Simulation summary

TaAu2Cu (P4/mmm, No. 123)
functional: DFT (r2SCAN)
energy of formation: -0.1 eV per atom

Pd3As (P1, No. 1), Si substitutional on As, 1 out of 8
functional: DFT-LDA
remark: doubtful: it includes the strain energy of another functional's geometry
substitution energy: -1.2 eV

Fe13Ir3 (P4/mmm, No. 123), neutral Ir vacancy (site 2 of 3), 32-atom cell, Ir-rich growth conditions
functional: TM
remark: doubtful: it includes the strain energy of another functional's geometry
defect formation energy: 3.1 eV

MnSnS4 (P2/m, No. 10), freestanding sheet, 1 monolayer
functional: rVV10+SOC
electron affinity: 6.4 eV

CdS(001) slab (P42/mnm, No. 136), 10.4 Å thick
functional: HISS
computed band gap: 3.0 eV
experiment: bulk CdS (wurtzite, zincblende): band gap 2.42 eV (300 K, direct)

Hf2Zr5C7 (R-3m, No. 166)
functional: HSEsol
density of states within about 0.4 eV of the Fermi level: 0.111 states/eV per atom

Ba2GaAsP (Pmmn), (100) surface, 8.6 Å film
functional: rMS-RPBEl
remark: doubtful: it includes the strain energy of another functional's geometry
surface energy: 0.2 J/m²

Cs2Zn2STe2 (C2/m, No. 12)
functional: DFT (r2SCAN)
energy of formation: -1.0 eV per atom

Pt7Ni2, (11-20) surface slab, ≈7-Å-thick layer, film plane {211} in the underlying cubic frame
functional: SCAN+rVV10
remark: doubtful
work function: 5.6 eV

Sc4SiPS2, (100) surface slab, ca. 10 Å thick
functional: hybrid DFT (HSE06)
computed band gap: 0.0 eV

PbZnSeTe (P3m1, No. 156)
functional: rVV10
shear modulus (Hill average): 10.36 GPa
Young's modulus (Hill average): 27.44 GPa
elastic constant C11: 58.71 GPa
elastic constant C12: 25.06 GPa
elastic constant C13: 13.72 GPa
elastic constant C33: 29.67 GPa

AuAg2In (I4/mmm, No. 139), Mg substitutional on Ag, 1 out of 18
functional: DFT (r2SCAN)
density of states within about 0.4 eV of the Fermi level: 0.281 states/eV per atom

CuZn2Al(100) slab (I4/mmm, No. 139), 5.6 Å thick
functional: hybrid DFT (HSE06)
remark: doubtful
work function: 4.4 eV

CaRhAsF (P4/nmm, No. 129), neutral As vacancy, 32-atom simulation cell
functional: hybrid DFT (HSE06)
density of states within about 0.4 eV of the Fermi level: 0.219 states/eV per atom

Ca2Bi3(110) slab (C2/m, No. 12), 12.0 Å thick
functional: r2SCAN+SOC
work function: 3.7 eV

Y4SiAsS2 (P2/m, No. 10), In substitutional on Si, 1 out of 4
functional: PET-OMAD-S (machine-learned potential)
substitution energy: 1.6 eV